DFT results

[r2SCAN] SrMn2N3 (Cmcm), -2.25% biaxial strain in the (010) plane, other dimensions held: calculated band gap = 0.00 eV